DFT results

r²SCAN+rVV10 predicts that RbHgTe (rubidium mercury telluride) (Imm2) has a solar absorptance αs (opaque) of 70 %, a visible transmittance T_vis at a film thickness of 10 nm of 55 %, a hyperbolic spectral bandwidth Δ(ħω) of 0.00 eV and an absorptive part ε2 of the interband dielectric function averaged from 800 to 2500 nm of 6.1.
r²SCAN gives AgCu3Se2 (silver copper selenide) (C2/m) a solar absorptance αs (opaque) of 60 %, a visible transmittance T_vis at a film thickness of 10 nm of 33 %, a hyperbolic spectral bandwidth Δ(ħω) of 0.00 eV and an absorptive part ε2 of the interband dielectric function averaged from 800 to 2500 nm of 6.8.
r²SCAN+rVV10 predicts that Tl4OTe (P21/m) has a solar absorptance αs (opaque) of 61 %, a visible transmittance T_vis at a film thickness of 10 nm of 30 %, a hyperbolic spectral bandwidth Δ(ħω) of 0.00 eV and an absorptive part ε2 of the interband dielectric function averaged from 800 to 2500 nm of 2.3.
r²SCAN gives BaEuAg2S2F2 (P4mm) a solar absorptance αs (opaque) of 83 %, a visible transmittance T_vis at a film thickness of 10 nm of 86 %, a hyperbolic spectral bandwidth Δ(ħω) of 0.00 eV and an absorptive part ε2 of the interband dielectric function averaged from 800 to 2500 nm of 0.99.